Relaxed structures from a DFT study of HCOOH adsorbed on Mo(321) precovered with 10.8 F per nm²

They can include metastable forms and reference structures, such as a clean host or a free molecule. Learned potentials proposed many of the starting structures, and made any amorphous part.

A slab (CF12H2Mo66O2), relaxed in rev-vdW-DF2 with the first 30 atoms held:
83
Lattice="9.9571 0 0 -1.9914 11.1768 0 0 0 25" pbc="T T F"
Mo 0 0 6
Mo 7.966 1.863 6
Mo 5.974 3.726 6
Mo 3.983 5.588 6
Mo 1.991 7.451 6
Mo 0 9.314 6
Mo 2.987 0.532 6.841
Mo 0.996 2.395 6.841
Mo 8.961 4.258 6.841
Mo 6.97 6.121 6.841
Mo 4.978 7.983 6.841
Mo 2.987 9.846 6.841
Mo 5.974 1.065 7.683
Mo 3.983 2.927 7.683
Mo 1.991 4.79 7.683
Mo 0 6.653 7.683
Mo 7.966 8.516 7.683
Mo 5.974 10.379 7.683
Mo 8.961 1.597 8.525
Mo 6.97 3.46 8.525
Mo 4.978 5.322 8.525
Mo 2.987 7.185 8.525
Mo 0.996 9.048 8.525
Mo -0.996 10.911 8.525
Mo 3.983 0.266 9.366
Mo 1.991 2.129 9.366
Mo 0 3.992 9.366
Mo 7.966 5.854 9.366
Mo 5.974 7.717 9.366
Mo 3.983 9.58 9.366
Mo 6.996 0.81 10.203
Mo 5.005 2.673 10.216
Mo 3.013 4.532 10.214
Mo 1.016 6.401 10.21
Mo -0.971 8.265 10.212
Mo 6.993 10.123 10.207
Mo 0.055 1.305 11.091
Mo 8.016 3.166 11.093
Mo 6.025 5.031 11.085
Mo 4.026 6.894 11.089
Mo 2.032 8.763 11.098
Mo 0.044 10.615 11.085
Mo 1.021 3.746 11.849
Mo -0.973 5.597 11.847
Mo 6.984 7.466 11.845
Mo 4.994 9.322 11.843
Mo 4.984 0.017 11.867
Mo 3.015 1.855 11.884
Mo 7.941 0.407 12.736
Mo 5.96 2.279 12.726
Mo 3.972 4.134 12.743
Mo 1.971 5.999 12.743
Mo -0.022 7.855 12.748
Mo 7.929 9.718 12.736
Mo 0.996 1.178 13.509
Mo 8.996 3.014 13.516
Mo 6.995 4.905 13.519
Mo 5.014 6.738 13.511
Mo 3.017 8.605 13.511
Mo 1.091 10.441 13.633
Mo 4.074 10.858 14.332
Mo 3.905 1.541 14.35
Mo 1.993 3.399 14.367
Mo 0.001 5.249 14.363
Mo 7.97 7.097 14.364
Mo 5.976 8.97 14.372
F -1.002 10.523 14.565
F 9.032 1.262 14.701
F 7.122 3.167 14.71
F 5.074 4.985 14.695
F 3.082 6.834 14.658
F 1.048 8.598 14.652
F 1.293 11.13 15.645
O 5.59 1.216 15.807
F 1.192 4.527 15.907
F -0.795 6.383 15.906
F 7.17 8.247 15.9
F 5.219 10.151 15.924
F 3.26 2.803 15.968
C 6.057 1.806 16.811
H 4.587 2.993 16.922
H 7.01 1.492 17.253
O 5.463 2.804 17.383

A slab (CF12H2Mo66O2), relaxed in rev-vdW-DF2 with the first 30 atoms held:
83
Lattice="9.9571 0 0 -1.9914 11.1768 0 0 0 25" pbc="T T F"
Mo 0 0 6
Mo 7.966 1.863 6
Mo 5.974 3.726 6
Mo 3.983 5.588 6
Mo 1.991 7.451 6
Mo 0 9.314 6
Mo 2.987 0.532 6.841
Mo 0.996 2.395 6.841
Mo 8.961 4.258 6.841
Mo 6.97 6.121 6.841
Mo 4.978 7.983 6.841
Mo 2.987 9.846 6.841
Mo 5.974 1.065 7.683
Mo 3.983 2.927 7.683
Mo 1.991 4.79 7.683
Mo 0 6.653 7.683
Mo 7.966 8.516 7.683
Mo 5.974 10.379 7.683
Mo 8.961 1.597 8.525
Mo 6.97 3.46 8.525
Mo 4.978 5.322 8.525
Mo 2.987 7.185 8.525
Mo 0.996 9.048 8.525
Mo -0.996 10.911 8.525
Mo 3.983 0.266 9.366
Mo 1.991 2.129 9.366
Mo 0 3.992 9.366
Mo 7.966 5.854 9.366
Mo 5.974 7.717 9.366
Mo 3.983 9.58 9.366
Mo 6.995 0.813 10.207
Mo 5.005 2.676 10.205
Mo 3.01 4.537 10.213
Mo 1.02 6.399 10.217
Mo -0.972 8.264 10.21
Mo 6.993 10.127 10.212
Mo 0.048 1.303 11.098
Mo 8.019 3.169 11.094
Mo 6.022 5.029 11.093
Mo 4.03 6.893 11.09
Mo 2.036 8.755 11.094
Mo 0.046 10.619 11.095
Mo 4.993 0.011 11.843
Mo -0.974 5.605 11.849
Mo 6.989 7.464 11.848
Mo 4.99 9.329 11.845
Mo 2.997 1.878 11.861
Mo 1.022 3.733 11.875
Mo 7.93 0.4 12.739
Mo 5.941 2.264 12.737
Mo 3.958 4.141 12.728
Mo 1.975 5.987 12.747
Mo -0.03 7.856 12.744
Mo 7.933 9.712 12.739
Mo 1.037 1.137 13.526
Mo 8.973 3.033 13.522
Mo 7.002 4.89 13.525
Mo 5.001 6.763 13.52
Mo 3.015 8.613 13.521
Mo 1.023 10.472 13.514
Mo 4.042 1.553 14.338
Mo 1.947 3.369 14.391
Mo -0.006 5.252 14.376
Mo 7.962 7.108 14.37
Mo 5.972 8.968 14.367
Mo 3.971 10.825 14.373
F 8.943 1.219 14.595
F 5.08 4.986 14.639
F 7.043 3.117 14.666
F 3.073 6.84 14.663
F 1.081 8.699 14.659
F -0.914 10.533 14.661
F 3.563 2.982 15.808
F 5.151 0.782 15.921
F 1.266 4.666 15.893
F -0.803 6.397 15.911
F 7.177 8.267 15.905
F 5.187 10.128 15.902
O 1.082 1.939 16.092
C 1.317 1.669 17.274
H 2.978 2.547 17.316
H 0.622 1.056 17.871
O 2.375 2.052 17.944

A slab (CF12H2Mo66O2), relaxed in rev-vdW-DF2 with the first 30 atoms held:
83
Lattice="9.9571 0 0 -1.9914 11.1768 0 0 0 25" pbc="T T F"
Mo 0 0 6
Mo 7.966 1.863 6
Mo 5.974 3.726 6
Mo 3.983 5.588 6
Mo 1.991 7.451 6
Mo 0 9.314 6
Mo 2.987 0.532 6.841
Mo 0.996 2.395 6.841
Mo 8.961 4.258 6.841
Mo 6.97 6.121 6.841
Mo 4.978 7.983 6.841
Mo 2.987 9.846 6.841
Mo 5.974 1.065 7.683
Mo 3.983 2.927 7.683
Mo 1.991 4.79 7.683
Mo 0 6.653 7.683
Mo 7.966 8.516 7.683
Mo 5.974 10.379 7.683
Mo 8.961 1.597 8.525
Mo 6.97 3.46 8.525
Mo 4.978 5.322 8.525
Mo 2.987 7.185 8.525
Mo 0.996 9.048 8.525
Mo -0.996 10.911 8.525
Mo 3.983 0.266 9.366
Mo 1.991 2.129 9.366
Mo 0 3.992 9.366
Mo 7.966 5.854 9.366
Mo 5.974 7.717 9.366
Mo 3.983 9.58 9.366
Mo 6.986 0.816 10.212
Mo 5 2.68 10.21
Mo 3.016 4.539 10.194
Mo 1.019 6.392 10.203
Mo -0.976 8.261 10.219
Mo 6.991 10.119 10.219
Mo 0.045 1.292 11.082
Mo 8 3.177 11.077
Mo 6.021 5.028 11.103
Mo 4.036 6.898 11.092
Mo 2.038 8.758 11.093
Mo 0.051 10.619 11.091
Mo 5.005 0.017 11.848
Mo 3.003 1.874 11.844
Mo 1.003 3.726 11.849
Mo 5.004 9.344 11.849
Mo -0.994 5.616 11.857
Mo 6.989 7.435 11.894
Mo 3.931 4.129 12.729
Mo 1.952 6.001 12.722
Mo -0.02 7.869 12.726
Mo 7.946 0.44 12.755
Mo 5.978 2.287 12.767
Mo 7.941 9.711 12.753
Mo 9.033 3.069 13.434
Mo 1.043 1.142 13.515
Mo 4.977 6.776 13.517
Mo 3.023 8.615 13.529
Mo 1.005 10.496 13.53
Mo 7.053 4.78 13.642
Mo 0.076 5.305 14.346
Mo 3.971 1.516 14.356
Mo 2.008 3.386 14.363
Mo 7.935 7.119 14.374
Mo 5.966 8.984 14.374
Mo 3.975 10.825 14.371
F 9.038 1.312 14.638
F 4.848 4.964 14.582
F 1.099 8.715 14.64
F 3.038 6.848 14.666
F -0.933 10.548 14.666
F 6.512 2.994 14.812
O 7.08 5.487 15.819
F -0.508 6.645 15.795
F 5.155 0.776 15.91
F 3.205 2.667 15.907
F 1.24 4.558 15.896
F 7.208 8.351 15.901
F 5.173 10.127 15.914
H 6.233 3.392 16.395
C 6.763 5.111 16.963
O 6.29 3.933 17.242
H 6.877 5.779 17.828

A slab (CF12H2Mo66O2), relaxed in rev-vdW-DF2 with the first 30 atoms held:
83
Lattice="9.9571 0 0 -1.9914 11.1768 0 0 0 25" pbc="T T F"
Mo 0 0 6
Mo 7.966 1.863 6
Mo 5.974 3.726 6
Mo 3.983 5.588 6
Mo 1.991 7.451 6
Mo 0 9.314 6
Mo 2.987 0.532 6.841
Mo 0.996 2.395 6.841
Mo 8.961 4.258 6.841
Mo 6.97 6.121 6.841
Mo 4.978 7.983 6.841
Mo 2.987 9.846 6.841
Mo 5.974 1.065 7.683
Mo 3.983 2.927 7.683
Mo 1.991 4.79 7.683
Mo 0 6.653 7.683
Mo 7.966 8.516 7.683
Mo 5.974 10.379 7.683
Mo 8.961 1.597 8.525
Mo 6.97 3.46 8.525
Mo 4.978 5.322 8.525
Mo 2.987 7.185 8.525
Mo 0.996 9.048 8.525
Mo -0.996 10.911 8.525
Mo 3.983 0.266 9.366
Mo 1.991 2.129 9.366
Mo 0 3.992 9.366
Mo 7.966 5.854 9.366
Mo 5.974 7.717 9.366
Mo 3.983 9.58 9.366
Mo 6.989 0.804 10.205
Mo 4.996 2.675 10.203
Mo 3.007 4.533 10.212
Mo 1.016 6.393 10.216
Mo -0.973 8.268 10.213
Mo 6.997 10.129 10.219
Mo 0.041 1.307 11.073
Mo 8.015 3.174 11.089
Mo 6.024 5.037 11.083
Mo 4.031 6.894 11.076
Mo 2.034 8.756 11.091
Mo 0.042 10.636 11.114
Mo -0.967 5.615 11.846
Mo 6.987 7.47 11.85
Mo 5.01 0.007 11.863
Mo 2.997 1.873 11.866
Mo 1.021 3.714 11.889
Mo 4.996 9.315 11.856
Mo 7.964 0.422 12.733
Mo 5.952 2.288 12.708
Mo 3.961 4.145 12.721
Mo 1.98 5.991 12.75
Mo -0.018 7.857 12.748
Mo 7.973 9.698 12.761
Mo 8.963 3.039 13.511
Mo 6.986 4.912 13.531
Mo 4.983 6.715 13.497
Mo 2.983 8.569 13.461
Mo 1.035 10.454 13.533
Mo 1.065 1.149 13.693
Mo 4.044 1.571 14.346
Mo 4.067 10.938 14.316
Mo 1.942 3.393 14.382
Mo -0.011 5.279 14.377
Mo 7.915 7.096 14.386
Mo 5.938 8.955 14.372
O 8.957 1.174 14.464
F 5.079 4.96 14.641
F 3.094 6.824 14.645
F -0.859 10.443 14.647
F 7.061 3.156 14.677
F 1.121 8.696 14.681
C 8.004 0.518 15.325
F 1.241 1.799 15.671
F 3.516 2.975 15.74
F 5.254 0.922 15.876
F 1.216 4.639 15.889
F -0.812 6.421 15.906
F 4.453 9.475 15.85
O 6.738 10.599 15.88
F 6.923 7.954 15.967
H 7.696 1.232 16.108
H 6.324 10.344 16.729

A slab (CF12H2Mo66O2), relaxed in rev-vdW-DF2 with the first 30 atoms held:
83
Lattice="9.9571 0 0 -1.9914 11.1768 0 0 0 25" pbc="T T F"
Mo 0 0 6
Mo 7.966 1.863 6
Mo 5.974 3.726 6
Mo 3.983 5.588 6
Mo 1.991 7.451 6
Mo 0 9.314 6
Mo 2.987 0.532 6.841
Mo 0.996 2.395 6.841
Mo 8.961 4.258 6.841
Mo 6.97 6.121 6.841
Mo 4.978 7.983 6.841
Mo 2.987 9.846 6.841
Mo 5.974 1.065 7.683
Mo 3.983 2.927 7.683
Mo 1.991 4.79 7.683
Mo 0 6.653 7.683
Mo 7.966 8.516 7.683
Mo 5.974 10.379 7.683
Mo 8.961 1.597 8.525
Mo 6.97 3.46 8.525
Mo 4.978 5.322 8.525
Mo 2.987 7.185 8.525
Mo 0.996 9.048 8.525
Mo -0.996 10.911 8.525
Mo 3.983 0.266 9.366
Mo 1.991 2.129 9.366
Mo 0 3.992 9.366
Mo 7.966 5.854 9.366
Mo 5.974 7.717 9.366
Mo 3.983 9.58 9.366
Mo 6.994 0.813 10.211
Mo 5.002 2.675 10.211
Mo 3.01 4.539 10.206
Mo 1.02 6.401 10.207
Mo -0.972 8.262 10.214
Mo 6.995 10.125 10.217
Mo 0.045 1.304 11.096
Mo 8.013 3.167 11.095
Mo 6.023 5.03 11.095
Mo 4.034 6.895 11.092
Mo 2.039 8.755 11.093
Mo 0.047 10.618 11.092
Mo 4.996 0.012 11.848
Mo 2.999 1.876 11.845
Mo 1.009 3.738 11.846
Mo 4.997 9.33 11.85
Mo -0.986 5.605 11.863
Mo 6.99 7.463 11.868
Mo 7.935 0.403 12.745
Mo 5.942 2.263 12.738
Mo 3.946 4.127 12.732
Mo 1.957 5.992 12.736
Mo -0.026 7.864 12.733
Mo 7.944 9.713 12.746
Mo 1.024 1.165 13.525
Mo 8.989 3.022 13.523
Mo 7.015 4.876 13.518
Mo 4.998 6.756 13.515
Mo 3.016 8.613 13.525
Mo 1.02 10.483 13.52
Mo 3.985 1.521 14.365
Mo 1.988 3.38 14.368
Mo 0.039 5.273 14.357
Mo 7.935 7.103 14.401
Mo 5.966 8.982 14.374
Mo 3.976 10.833 14.371
F 4.971 4.931 14.608
F 1.092 8.706 14.646
F 9.047 1.248 14.663
F 7.046 3.095 14.656
F 3.062 6.843 14.678
F -0.904 10.569 14.662
F -0.527 6.618 15.802
F 5.184 0.819 15.907
F 3.234 2.716 15.9
F 1.23 4.548 15.909
F 7.273 8.439 15.866
F 5.16 10.119 15.914
O 7.028 5.638 16.303
C 5.974 5.583 16.912
O 5.131 6.621 16.939
H 4.294 6.376 17.382
H 5.651 4.681 17.464
